Computed values

We ran DFT-HSE06 on a neutral V vacancy (next to 7 Mo and 7 V) in V3Mo2 (R-3m) (35-atom cell) and found that its near-Fermi-level density of states (DOS, window half-width ≈ 0.4 eV) is 0.702 states/eV per atom.

When Au-site Pt (PtAu) in L10 AuCu (1 in every 16 substituted) is calculated with optB88-vdW, the near-Fermi-level density of states (DOS, window half-width ≈ 0.4 eV) is 0.278 states/eV per atom.